Relaxed structures from a DFT study of an adlayer of RhCp on Rh(100)

They can include metastable forms and reference structures, such as a clean host or a free molecule. Learned potentials proposed many of the starting structures, and made any amorphous part.

A slab (C20H20Rh129), relaxed in rev-vdW-DF2 with the first 75 atoms held:
169
Lattice="13.4753 0 0 0 13.4753 0 0 0 27.5" pbc="T T F"
Rh 0 0 6
Rh 2.695 0 6
Rh 5.39 0 6
Rh 8.085 0 6
Rh 10.78 0 6
Rh 0 2.695 6
Rh 2.695 2.695 6
Rh 5.39 2.695 6
Rh 8.085 2.695 6
Rh 10.78 2.695 6
Rh 0 5.39 6
Rh 2.695 5.39 6
Rh 5.39 5.39 6
Rh 8.085 5.39 6
Rh 10.78 5.39 6
Rh 0 8.085 6
Rh 2.695 8.085 6
Rh 5.39 8.085 6
Rh 8.085 8.085 6
Rh 10.78 8.085 6
Rh 0 10.78 6
Rh 2.695 10.78 6
Rh 5.39 10.78 6
Rh 8.085 10.78 6
Rh 10.78 10.78 6
Rh 1.348 1.348 7.906
Rh 4.043 1.348 7.906
Rh 6.738 1.348 7.906
Rh 9.433 1.348 7.906
Rh 12.128 1.348 7.906
Rh 1.348 4.043 7.906
Rh 4.043 4.043 7.906
Rh 6.738 4.043 7.906
Rh 9.433 4.043 7.906
Rh 12.128 4.043 7.906
Rh 1.348 6.738 7.906
Rh 4.043 6.738 7.906
Rh 6.738 6.738 7.906
Rh 9.433 6.738 7.906
Rh 12.128 6.738 7.906
Rh 1.348 9.433 7.906
Rh 4.043 9.433 7.906
Rh 6.738 9.433 7.906
Rh 9.433 9.433 7.906
Rh 12.128 9.433 7.906
Rh 1.348 12.128 7.906
Rh 4.043 12.128 7.906
Rh 6.738 12.128 7.906
Rh 9.433 12.128 7.906
Rh 12.128 12.128 7.906
Rh 0 0 9.811
Rh 2.695 0 9.811
Rh 5.39 0 9.811
Rh 8.085 0 9.811
Rh 10.78 0 9.811
Rh 0 2.695 9.811
Rh 2.695 2.695 9.811
Rh 5.39 2.695 9.811
Rh 8.085 2.695 9.811
Rh 10.78 2.695 9.811
Rh 0 5.39 9.811
Rh 2.695 5.39 9.811
Rh 5.39 5.39 9.811
Rh 8.085 5.39 9.811
Rh 10.78 5.39 9.811
Rh 0 8.085 9.811
Rh 2.695 8.085 9.811
Rh 5.39 8.085 9.811
Rh 8.085 8.085 9.811
Rh 10.78 8.085 9.811
Rh 0 10.78 9.811
Rh 2.695 10.78 9.811
Rh 5.39 10.78 9.811
Rh 8.085 10.78 9.811
Rh 10.78 10.78 9.811
Rh 1.337 1.339 11.74
Rh 4.04 1.346 11.731
Rh 6.736 1.349 11.727
Rh 9.442 1.343 11.73
Rh 12.131 1.341 11.728
Rh 1.343 4.039 11.735
Rh 4.034 4.034 11.719
Rh 6.734 4.048 11.732
Rh 9.438 4.039 11.706
Rh 12.133 4.041 11.731
Rh 1.349 6.735 11.728
Rh 4.048 6.735 11.734
Rh 6.733 6.734 11.729
Rh 9.424 6.746 11.73
Rh 12.122 6.75 11.736
Rh 1.345 9.442 11.731
Rh 4.04 9.436 11.707
Rh 6.744 9.425 11.733
Rh 9.446 9.447 11.736
Rh 12.132 9.434 11.73
Rh 1.34 12.13 11.726
Rh 4.041 12.131 11.73
Rh 6.747 12.122 11.735
Rh 9.432 12.13 11.728
Rh 12.124 12.123 11.768
Rh 8.088 0.018 13.546
Rh 8.085 2.708 13.543
Rh 10.769 5.384 13.532
Rh 0.02 8.086 13.544
Rh 2.71 8.086 13.545
Rh 5.379 10.769 13.538
Rh 2.699 0.008 13.568
Rh 5.393 0.003 13.551
Rh 10.762 0.047 13.623
Rh 0.003 2.694 13.581
Rh 2.699 2.7 13.555
Rh 5.385 2.698 13.553
Rh 10.751 2.728 13.555
Rh 0.001 5.392 13.554
Rh 2.697 5.385 13.554
Rh 5.376 5.377 13.591
Rh 8.098 5.375 13.591
Rh 10.791 8.039 13.608
Rh 5.377 8.095 13.597
Rh 8.068 8.069 13.568
Rh 0.059 10.761 13.622
Rh 2.726 10.754 13.56
Rh 8.04 10.792 13.595
Rh 0.032 0.031 13.72
Rh 10.757 10.772 13.666
Rh 6.744 6.721 15.336
Rh 12.137 12.116 15.414
Rh 12.045 1.397 15.467
H 10.344 8.481 15.535
C 10.659 9.563 15.466
C 9.639 10.618 15.518
Rh 1.418 12.089 15.462
H 8.552 10.355 15.572
H 10.493 3.862 16.118
H 4.233 12.662 16.204
C 11.763 10.024 16.335
C 10.166 11.659 16.428
H 13.176 3.957 16.483
H 3.392 10.103 16.462
C 11.101 3.089 16.585
H 12.628 9.401 16.553
C 3.293 12.344 16.651
C 12.522 3.143 16.791
C 2.85 10.986 16.791
H 9.564 12.505 16.758
H 9.589 1.516 17.11
C 10.623 1.851 17.122
H 7.295 4.424 17.08
H 4.772 5.409 17.108
C 7.021 5.474 17.142
C 11.323 11.146 17.107
H 2.344 0.813 17.223
C 5.686 5.994 17.162
H 9.015 6.522 17.197
C 7.93 6.584 17.196
C 5.768 7.421 17.227
C 7.151 7.788 17.248
H 4.924 8.106 17.237
C 2.289 13.203 17.198
H 7.541 8.802 17.295
C 1.567 11.007 17.417
C 12.918 1.951 17.466
C 11.746 1.149 17.668
H 0.973 10.135 17.673
C 1.219 12.379 17.669
H 0.451 1.711 17.784
H 11.734 11.477 18.062
H 11.699 0.203 18.2
H 0.321 12.724 18.172

A slab (C20H20Rh129), relaxed in rev-vdW-DF2 with the first 75 atoms held:
169
Lattice="13.4753 0 0 0 13.4753 0 0 0 27.5" pbc="T T F"
Rh 0 0 6
Rh 2.695 0 6
Rh 5.39 0 6
Rh 8.085 0 6
Rh 10.78 0 6
Rh 0 2.695 6
Rh 2.695 2.695 6
Rh 5.39 2.695 6
Rh 8.085 2.695 6
Rh 10.78 2.695 6
Rh 0 5.39 6
Rh 2.695 5.39 6
Rh 5.39 5.39 6
Rh 8.085 5.39 6
Rh 10.78 5.39 6
Rh 0 8.085 6
Rh 2.695 8.085 6
Rh 5.39 8.085 6
Rh 8.085 8.085 6
Rh 10.78 8.085 6
Rh 0 10.78 6
Rh 2.695 10.78 6
Rh 5.39 10.78 6
Rh 8.085 10.78 6
Rh 10.78 10.78 6
Rh 1.348 1.348 7.906
Rh 4.043 1.348 7.906
Rh 6.738 1.348 7.906
Rh 9.433 1.348 7.906
Rh 12.128 1.348 7.906
Rh 1.348 4.043 7.906
Rh 4.043 4.043 7.906
Rh 6.738 4.043 7.906
Rh 9.433 4.043 7.906
Rh 12.128 4.043 7.906
Rh 1.348 6.738 7.906
Rh 4.043 6.738 7.906
Rh 6.738 6.738 7.906
Rh 9.433 6.738 7.906
Rh 12.128 6.738 7.906
Rh 1.348 9.433 7.906
Rh 4.043 9.433 7.906
Rh 6.738 9.433 7.906
Rh 9.433 9.433 7.906
Rh 12.128 9.433 7.906
Rh 1.348 12.128 7.906
Rh 4.043 12.128 7.906
Rh 6.738 12.128 7.906
Rh 9.433 12.128 7.906
Rh 12.128 12.128 7.906
Rh 0 0 9.811
Rh 2.695 0 9.811
Rh 5.39 0 9.811
Rh 8.085 0 9.811
Rh 10.78 0 9.811
Rh 0 2.695 9.811
Rh 2.695 2.695 9.811
Rh 5.39 2.695 9.811
Rh 8.085 2.695 9.811
Rh 10.78 2.695 9.811
Rh 0 5.39 9.811
Rh 2.695 5.39 9.811
Rh 5.39 5.39 9.811
Rh 8.085 5.39 9.811
Rh 10.78 5.39 9.811
Rh 0 8.085 9.811
Rh 2.695 8.085 9.811
Rh 5.39 8.085 9.811
Rh 8.085 8.085 9.811
Rh 10.78 8.085 9.811
Rh 0 10.78 9.811
Rh 2.695 10.78 9.811
Rh 5.39 10.78 9.811
Rh 8.085 10.78 9.811
Rh 10.78 10.78 9.811
Rh 1.339 1.337 11.74
Rh 4.039 1.343 11.735
Rh 6.735 1.349 11.728
Rh 9.442 1.345 11.731
Rh 12.13 1.34 11.726
Rh 1.346 4.04 11.731
Rh 4.034 4.034 11.719
Rh 6.735 4.048 11.733
Rh 9.437 4.04 11.707
Rh 12.131 4.041 11.73
Rh 1.349 6.736 11.727
Rh 4.048 6.735 11.732
Rh 6.734 6.733 11.729
Rh 9.424 6.744 11.733
Rh 12.122 6.747 11.735
Rh 1.343 9.442 11.73
Rh 4.039 9.438 11.706
Rh 6.746 9.424 11.731
Rh 9.447 9.446 11.736
Rh 12.13 9.433 11.728
Rh 1.341 12.131 11.728
Rh 4.041 12.133 11.731
Rh 6.75 12.121 11.735
Rh 9.434 12.132 11.73
Rh 12.123 12.124 11.768
Rh 8.086 0.02 13.544
Rh 8.086 2.709 13.545
Rh 10.769 5.379 13.538
Rh 0.018 8.088 13.546
Rh 2.708 8.085 13.543
Rh 5.384 10.769 13.532
Rh 2.694 0.003 13.581
Rh 5.392 0.001 13.554
Rh 10.761 0.059 13.623
Rh 0.008 2.7 13.568
Rh 2.7 2.699 13.555
Rh 5.385 2.697 13.554
Rh 10.754 2.726 13.56
Rh 0.003 5.394 13.551
Rh 2.698 5.385 13.553
Rh 5.376 5.375 13.591
Rh 8.096 5.376 13.597
Rh 10.792 8.04 13.595
Rh 5.375 8.098 13.592
Rh 8.069 8.067 13.569
Rh 0.047 10.763 13.623
Rh 2.728 10.752 13.555
Rh 8.039 10.791 13.608
Rh 0.031 0.032 13.72
Rh 10.772 10.757 13.666
Rh 6.725 6.741 15.335
Rh 12.116 12.137 15.414
Rh 12.089 1.418 15.462
C 10.617 9.638 15.518
H 8.48 10.347 15.534
C 9.563 10.66 15.466
Rh 1.397 12.046 15.468
H 10.351 8.551 15.573
H 3.88 10.518 16.112
H 12.694 4.225 16.208
C 10.025 11.762 16.336
C 11.659 10.163 16.427
H 10.123 3.419 16.454
H 3.942 13.198 16.498
C 3.097 11.113 16.582
H 9.403 12.628 16.556
C 12.362 3.289 16.653
C 10.998 2.863 16.786
H 12.504 9.561 16.755
C 3.136 12.532 16.799
H 5.25 4.871 17.096
H 4.481 7.466 17.096
H 1.54 9.579 17.091
C 1.865 10.617 17.113
C 11.147 11.321 17.107
H 0.815 2.316 17.233
C 13.205 2.274 17.203
H 7.951 4.794 17.21
C 5.911 5.732 17.156
C 7.34 5.693 17.212
C 7.822 7.041 17.244
C 5.505 7.105 17.151
C 6.687 7.918 17.206
H 6.714 9.005 17.218
H 8.866 7.343 17.289
C 10.999 1.58 17.41
C 1.938 12.91 17.475
H 10.118 0.996 17.66
C 12.365 1.213 17.669
C 1.148 11.727 17.666
H 1.686 0.437 17.802
H 11.478 11.73 18.063
H 12.695 0.311 18.173
H 0.203 11.666 18.196

A slab (C20H20Rh129), relaxed in rev-vdW-DF2 with the first 75 atoms held:
169
Lattice="13.4753 0 0 0 13.4753 0 0 0 27.5" pbc="T T F"
Rh 0 0 6
Rh 2.695 0 6
Rh 5.39 0 6
Rh 8.085 0 6
Rh 10.78 0 6
Rh 0 2.695 6
Rh 2.695 2.695 6
Rh 5.39 2.695 6
Rh 8.085 2.695 6
Rh 10.78 2.695 6
Rh 0 5.39 6
Rh 2.695 5.39 6
Rh 5.39 5.39 6
Rh 8.085 5.39 6
Rh 10.78 5.39 6
Rh 0 8.085 6
Rh 2.695 8.085 6
Rh 5.39 8.085 6
Rh 8.085 8.085 6
Rh 10.78 8.085 6
Rh 0 10.78 6
Rh 2.695 10.78 6
Rh 5.39 10.78 6
Rh 8.085 10.78 6
Rh 10.78 10.78 6
Rh 1.348 1.348 7.906
Rh 4.043 1.348 7.906
Rh 6.738 1.348 7.906
Rh 9.433 1.348 7.906
Rh 12.128 1.348 7.906
Rh 1.348 4.043 7.906
Rh 4.043 4.043 7.906
Rh 6.738 4.043 7.906
Rh 9.433 4.043 7.906
Rh 12.128 4.043 7.906
Rh 1.348 6.738 7.906
Rh 4.043 6.738 7.906
Rh 6.738 6.738 7.906
Rh 9.433 6.738 7.906
Rh 12.128 6.738 7.906
Rh 1.348 9.433 7.906
Rh 4.043 9.433 7.906
Rh 6.738 9.433 7.906
Rh 9.433 9.433 7.906
Rh 12.128 9.433 7.906
Rh 1.348 12.128 7.906
Rh 4.043 12.128 7.906
Rh 6.738 12.128 7.906
Rh 9.433 12.128 7.906
Rh 12.128 12.128 7.906
Rh 0 0 9.811
Rh 2.695 0 9.811
Rh 5.39 0 9.811
Rh 8.085 0 9.811
Rh 10.78 0 9.811
Rh 0 2.695 9.811
Rh 2.695 2.695 9.811
Rh 5.39 2.695 9.811
Rh 8.085 2.695 9.811
Rh 10.78 2.695 9.811
Rh 0 5.39 9.811
Rh 2.695 5.39 9.811
Rh 5.39 5.39 9.811
Rh 8.085 5.39 9.811
Rh 10.78 5.39 9.811
Rh 0 8.085 9.811
Rh 2.695 8.085 9.811
Rh 5.39 8.085 9.811
Rh 8.085 8.085 9.811
Rh 10.78 8.085 9.811
Rh 0 10.78 9.811
Rh 2.695 10.78 9.811
Rh 5.39 10.78 9.811
Rh 8.085 10.78 9.811
Rh 10.78 10.78 9.811
Rh 1.339 1.337 11.739
Rh 4.039 1.343 11.734
Rh 6.735 1.349 11.728
Rh 9.442 1.344 11.73
Rh 12.129 1.34 11.726
Rh 1.345 4.04 11.731
Rh 4.034 4.034 11.719
Rh 6.734 4.048 11.733
Rh 9.437 4.039 11.706
Rh 12.131 4.041 11.729
Rh 1.35 6.736 11.728
Rh 4.049 6.735 11.733
Rh 6.734 6.734 11.729
Rh 9.425 6.744 11.732
Rh 12.123 6.747 11.735
Rh 1.343 9.442 11.731
Rh 4.039 9.437 11.708
Rh 6.745 9.424 11.731
Rh 9.447 9.446 11.736
Rh 12.13 9.433 11.728
Rh 1.34 12.131 11.729
Rh 4.041 12.133 11.731
Rh 6.75 12.121 11.735
Rh 9.434 12.132 11.73
Rh 12.122 12.123 11.769
Rh 8.085 0.02 13.543
Rh 8.086 2.71 13.544
Rh 10.77 5.379 13.537
Rh 0.018 8.088 13.546
Rh 2.709 8.085 13.544
Rh 5.383 10.769 13.533
Rh 2.694 0.004 13.58
Rh 5.392 0.002 13.554
Rh 10.761 0.06 13.622
Rh 0.007 2.7 13.568
Rh 2.699 2.699 13.555
Rh 5.385 2.697 13.554
Rh 10.753 2.727 13.559
Rh 0.003 5.394 13.551
Rh 2.698 5.385 13.553
Rh 5.377 5.378 13.592
Rh 8.098 5.376 13.592
Rh 10.791 8.04 13.595
Rh 5.377 8.097 13.597
Rh 8.07 8.069 13.568
Rh 0.047 10.762 13.624
Rh 2.727 10.752 13.555
Rh 8.039 10.791 13.608
Rh 0.029 0.034 13.72
Rh 10.772 10.755 13.668
Rh 6.734 6.721 15.336
Rh 12.116 12.14 15.414
Rh 12.083 1.42 15.465
C 10.611 9.645 15.527
H 8.475 10.363 15.533
C 9.561 10.67 15.467
Rh 1.396 12.052 15.465
H 10.347 8.559 15.583
H 3.843 10.485 16.126
H 12.575 4.253 16.189
C 10.022 11.775 16.332
C 11.652 10.174 16.437
H 10.044 3.335 16.486
H 9.401 12.643 16.544
H 3.971 13.17 16.454
C 12.292 3.306 16.644
C 3.08 11.107 16.591
C 10.95 2.822 16.804
H 12.496 9.571 16.77
C 3.151 12.53 16.774
H 6.678 4.374 17.085
C 6.697 5.46 17.144
H 4.512 6.006 17.123
H 1.494 9.62 17.148
C 1.84 10.651 17.141
C 11.142 11.336 17.109
C 13.189 2.332 17.186
H 0.797 2.421 17.199
H 8.901 5.935 17.181
C 5.551 6.322 17.167
C 7.871 6.284 17.194
C 6.017 7.675 17.23
C 7.448 7.652 17.248
H 5.394 8.566 17.246
H 8.101 8.521 17.286
C 11.02 1.544 17.434
C 1.965 12.951 17.447
H 1.736 0.493 17.745
H 10.171 0.924 17.706
C 12.405 1.24 17.671
C 1.151 11.791 17.671
H 11.473 11.751 18.062
H 12.782 0.355 18.172
H 0.207 11.762 18.205

A slab (C25H25Rh130), relaxed in rev-vdW-DF2 with the first 75 atoms held:
180
Lattice="13.4753 0 0 0 13.4753 0 0 0 27.5" pbc="T T F"
Rh 0 0 6
Rh 2.695 0 6
Rh 5.39 0 6
Rh 8.085 0 6
Rh 10.78 0 6
Rh 0 2.695 6
Rh 2.695 2.695 6
Rh 5.39 2.695 6
Rh 8.085 2.695 6
Rh 10.78 2.695 6
Rh 0 5.39 6
Rh 2.695 5.39 6
Rh 5.39 5.39 6
Rh 8.085 5.39 6
Rh 10.78 5.39 6
Rh 0 8.085 6
Rh 2.695 8.085 6
Rh 5.39 8.085 6
Rh 8.085 8.085 6
Rh 10.78 8.085 6
Rh 0 10.78 6
Rh 2.695 10.78 6
Rh 5.39 10.78 6
Rh 8.085 10.78 6
Rh 10.78 10.78 6
Rh 1.348 1.348 7.906
Rh 4.043 1.348 7.906
Rh 6.738 1.348 7.906
Rh 9.433 1.348 7.906
Rh 12.128 1.348 7.906
Rh 1.348 4.043 7.906
Rh 4.043 4.043 7.906
Rh 6.738 4.043 7.906
Rh 9.433 4.043 7.906
Rh 12.128 4.043 7.906
Rh 1.348 6.738 7.906
Rh 4.043 6.738 7.906
Rh 6.738 6.738 7.906
Rh 9.433 6.738 7.906
Rh 12.128 6.738 7.906
Rh 1.348 9.433 7.906
Rh 4.043 9.433 7.906
Rh 6.738 9.433 7.906
Rh 9.433 9.433 7.906
Rh 12.128 9.433 7.906
Rh 1.348 12.128 7.906
Rh 4.043 12.128 7.906
Rh 6.738 12.128 7.906
Rh 9.433 12.128 7.906
Rh 12.128 12.128 7.906
Rh 0 0 9.811
Rh 2.695 0 9.811
Rh 5.39 0 9.811
Rh 8.085 0 9.811
Rh 10.78 0 9.811
Rh 0 2.695 9.811
Rh 2.695 2.695 9.811
Rh 5.39 2.695 9.811
Rh 8.085 2.695 9.811
Rh 10.78 2.695 9.811
Rh 0 5.39 9.811
Rh 2.695 5.39 9.811
Rh 5.39 5.39 9.811
Rh 8.085 5.39 9.811
Rh 10.78 5.39 9.811
Rh 0 8.085 9.811
Rh 2.695 8.085 9.811
Rh 5.39 8.085 9.811
Rh 8.085 8.085 9.811
Rh 10.78 8.085 9.811
Rh 0 10.78 9.811
Rh 2.695 10.78 9.811
Rh 5.39 10.78 9.811
Rh 8.085 10.78 9.811
Rh 10.78 10.78 9.811
Rh 1.336 1.341 11.734
Rh 4.034 1.339 11.715
Rh 9.446 1.336 11.712
Rh 12.131 1.341 11.721
Rh 6.737 1.355 11.727
Rh 1.34 4.047 11.742
Rh 4.053 4.032 11.718
Rh 6.737 4.042 11.735
Rh 9.42 4.045 11.729
Rh 12.123 4.037 11.719
Rh 1.35 6.734 11.731
Rh 4.03 6.736 11.719
Rh 6.738 6.73 11.728
Rh 12.133 6.749 11.743
Rh 9.438 6.751 11.714
Rh 1.345 9.438 11.748
Rh 4.047 9.438 11.714
Rh 6.746 9.433 11.73
Rh 12.131 9.438 11.726
Rh 1.341 12.127 11.729
Rh 4.041 12.126 11.732
Rh 6.749 12.118 11.738
Rh 9.432 12.126 11.727
Rh 9.441 9.439 11.752
Rh 12.125 12.121 11.766
Rh 5.389 0.009 13.54
Rh 8.093 0.024 13.537
Rh 2.706 2.7 13.539
Rh 10.742 2.722 13.538
Rh 10.775 5.392 13.529
Rh 5.378 8.086 13.541
Rh 8.066 8.053 13.536
Rh 5.381 10.774 13.549
Rh 2.701 0.017 13.553
Rh 10.761 0.05 13.609
Rh 5.375 2.678 13.588
Rh 8.08 2.693 13.594
Rh 13.472 2.699 13.571
Rh 2.708 5.376 13.591
Rh 5.373 5.399 13.574
Rh 8.096 5.395 13.603
Rh 13.472 5.382 13.603
Rh 10.799 8.042 13.605
Rh 0.018 8.087 13.588
Rh 2.72 8.086 13.581
Rh 0.06 10.764 13.639
Rh 2.721 10.764 13.578
Rh 8.036 10.796 13.615
Rh 0.025 0.033 13.707
Rh 10.768 10.766 13.664
Rh 6.708 4.04 15.337
Rh 1.379 6.72 15.35
Rh 12.128 12.137 15.408
Rh 12.027 1.391 15.457
C 10.639 9.617 15.498
C 9.599 10.654 15.491
Rh 1.416 12.174 15.489
H 10.35 8.533 15.559
H 8.514 10.36 15.56
H 10.163 3.669 15.986
H 4.264 12.788 16.065
H 12.809 4.129 16.194
C 11.707 10.117 16.391
C 10.09 11.731 16.379
C 10.885 3.017 16.48
C 12.29 3.272 16.621
C 3.324 12.587 16.579
H 9.473 12.586 16.648
H 1.116 9.191 16.735
H 12.56 9.512 16.678
H 2.413 1.156 16.762
H 4.244 3.583 16.799
H 5.277 6.106 16.848
H 3.384 10.36 16.839
H 3.538 8.007 16.871
C 2.35 0.089 16.965
C 5.279 3.853 16.998
C 5.822 5.182 17.023
C 2.58 7.522 17.041
C 1.292 8.152 16.991
C 2.857 11.297 16.994
C 10.601 1.773 17.126
C 11.229 11.26 17.111
H 9.626 1.295 17.18
C 6.353 2.932 17.23
C 0.296 7.148 17.24
H 6.267 1.849 17.265
C 7.226 5.08 17.266
H 7.925 5.911 17.32
C 2.376 6.134 17.31
H 12.694 7.297 17.275
C 12.869 2.21 17.382
C 7.554 3.694 17.397
H 3.149 5.381 17.408
C 0.975 5.905 17.438
H 8.539 3.297 17.61
C 1.599 11.477 17.64
C 1.284 12.874 17.617
C 11.823 1.278 17.686
H 0.437 2.135 17.675
H 0.511 4.954 17.678
H 0.997 10.706 18.114
H 11.608 11.635 18.063
H 0.406 13.323 18.062
H 11.912 0.377 18.286

A slab (C25H25Rh130), relaxed in rev-vdW-DF2 with the first 75 atoms held:
180
Lattice="13.4753 0 0 0 13.4753 0 0 0 27.5" pbc="T T F"
Rh 0 0 6
Rh 2.695 0 6
Rh 5.39 0 6
Rh 8.085 0 6
Rh 10.78 0 6
Rh 0 2.695 6
Rh 2.695 2.695 6
Rh 5.39 2.695 6
Rh 8.085 2.695 6
Rh 10.78 2.695 6
Rh 0 5.39 6
Rh 2.695 5.39 6
Rh 5.39 5.39 6
Rh 8.085 5.39 6
Rh 10.78 5.39 6
Rh 0 8.085 6
Rh 2.695 8.085 6
Rh 5.39 8.085 6
Rh 8.085 8.085 6
Rh 10.78 8.085 6
Rh 0 10.78 6
Rh 2.695 10.78 6
Rh 5.39 10.78 6
Rh 8.085 10.78 6
Rh 10.78 10.78 6
Rh 1.348 1.348 7.906
Rh 4.043 1.348 7.906
Rh 6.738 1.348 7.906
Rh 9.433 1.348 7.906
Rh 12.128 1.348 7.906
Rh 1.348 4.043 7.906
Rh 4.043 4.043 7.906
Rh 6.738 4.043 7.906
Rh 9.433 4.043 7.906
Rh 12.128 4.043 7.906
Rh 1.348 6.738 7.906
Rh 4.043 6.738 7.906
Rh 6.738 6.738 7.906
Rh 9.433 6.738 7.906
Rh 12.128 6.738 7.906
Rh 1.348 9.433 7.906
Rh 4.043 9.433 7.906
Rh 6.738 9.433 7.906
Rh 9.433 9.433 7.906
Rh 12.128 9.433 7.906
Rh 1.348 12.128 7.906
Rh 4.043 12.128 7.906
Rh 6.738 12.128 7.906
Rh 9.433 12.128 7.906
Rh 12.128 12.128 7.906
Rh 0 0 9.811
Rh 2.695 0 9.811
Rh 5.39 0 9.811
Rh 8.085 0 9.811
Rh 10.78 0 9.811
Rh 0 2.695 9.811
Rh 2.695 2.695 9.811
Rh 5.39 2.695 9.811
Rh 8.085 2.695 9.811
Rh 10.78 2.695 9.811
Rh 0 5.39 9.811
Rh 2.695 5.39 9.811
Rh 5.39 5.39 9.811
Rh 8.085 5.39 9.811
Rh 10.78 5.39 9.811
Rh 0 8.085 9.811
Rh 2.695 8.085 9.811
Rh 5.39 8.085 9.811
Rh 8.085 8.085 9.811
Rh 10.78 8.085 9.811
Rh 0 10.78 9.811
Rh 2.695 10.78 9.811
Rh 5.39 10.78 9.811
Rh 8.085 10.78 9.811
Rh 10.78 10.78 9.811
Rh 1.336 1.343 11.729
Rh 6.746 1.336 11.728
Rh 12.128 1.347 11.743
Rh 4.035 1.359 11.727
Rh 9.445 1.353 11.73
Rh 1.362 4.046 11.731
Rh 4.043 4.042 11.739
Rh 6.728 4.038 11.725
Rh 12.133 4.029 11.73
Rh 9.429 4.058 11.73
Rh 1.342 6.746 11.725
Rh 4.046 6.723 11.725
Rh 6.751 6.74 11.725
Rh 9.434 6.738 11.739
Rh 12.117 6.728 11.728
Rh 1.346 9.432 11.739
Rh 4.029 9.429 11.724
Rh 6.735 9.447 11.724
Rh 9.438 9.423 11.723
Rh 12.141 9.44 11.727
Rh 1.351 12.112 11.73
Rh 4.052 12.131 11.725
Rh 6.737 12.129 11.739
Rh 9.417 12.123 11.73
Rh 12.122 12.139 11.728
Rh 8.086 2.697 13.54
Rh 0.002 5.389 13.54
Rh 5.391 8.086 13.532
Rh 10.779 10.78 13.539
Rh 2.695 13.473 13.538
Rh 5.381 0.019 13.579
Rh 8.096 -0.001 13.603
Rh 0.017 2.698 13.595
Rh 2.684 2.693 13.603
Rh 5.398 2.677 13.582
Rh 10.777 2.711 13.597
Rh 2.695 5.399 13.602
Rh 5.41 5.399 13.583
Rh 8.076 5.39 13.602
Rh 10.781 5.379 13.605
Rh 2.706 8.064 13.579
Rh 8.075 8.107 13.578
Rh 10.801 8.093 13.579
Rh 13.458 8.078 13.584
Rh 0 10.789 13.606
Rh 2.704 10.781 13.6
Rh 5.37 10.77 13.583
Rh 8.085 10.771 13.603
Rh 0.007 13.455 13.59
Rh 10.762 13.469 13.59
Rh 12.122 1.337 15.327
Rh 4.076 4.052 15.337
Rh 9.422 6.777 15.331
Rh 1.365 9.394 15.337
Rh 6.703 12.119 15.336
H 8.565 9.129 16.835
H 4.917 0.386 16.908
H 6.399 4.871 16.926
H 2.118 7.018 16.854
H 4.389 11.241 16.905
H 5.76 2.278 17.001
C 1.788 8.036 17.034
C 8.965 8.137 17.021
H 11.161 8.525 16.96
C 5.054 3.094 17.107
C 5.397 4.479 17.071
C 10.353 7.811 17.083
H 13.045 7.795 17.074
C 0.426 8.455 17.141
C 2.619 9.197 17.149
H 3.705 9.201 17.103
C 5.368 11.681 17.059
H 11.3 12.619 17.107
C 5.653 13.079 17.059
H 0.452 13.29 17.111
C 11.703 0.153 17.159
C 13.091 0.507 17.166
H 9.852 1.439 17.179
C 10.936 1.366 17.19
C 13.184 1.935 17.199
H 0.627 2.516 17.178
C 11.854 2.468 17.215
H 11.587 3.521 17.22
C 4.192 5.24 17.206
H 4.13 6.325 17.219
H 7.13 6.856 17.176
C 8.214 6.927 17.18
C 6.599 10.974 17.241
C 7.064 13.244 17.232
H 7.599 0.715 17.255
H 3.064 2.065 17.304
C 3.635 2.99 17.258
C 3.099 4.318 17.321
C 9.148 5.847 17.336
H 11.401 5.841 17.345
C 10.47 6.398 17.274
C 0.407 9.874 17.315
H 6.702 9.895 17.3
C 1.762 10.335 17.322
C 7.653 11.943 17.345
H 2.05 4.579 17.44
H 12.996 10.497 17.413
H 2.083 11.367 17.442
H 8.9 4.798 17.478
H 8.71 11.732 17.491
